Simulation summary

Task: estimate the r2SCAN+rVV10 result for the reaction As-As + HF → As-F + H-As of one molecule with one As-As bond in glassy As<sub>2</sub>Se<sub>3</sub> (at one 2.57 Å bond picked for a low product, with the attacked As bonded to 2 Se and 1 As, and the leaving As to 2 Se and 1 As at angles of 97° and 98° to the bond, with the molecule beside it, before it reacts) (remark: a learned potential made the glass).
Answer: Bader effective charge of the As being attacked 0.38 e, leaving As Bader charge 0.35 e, Bader charge on the F atom of the molecule -0.79 e and Bader effective charge of the H atom that undergoes transfer 0.68 e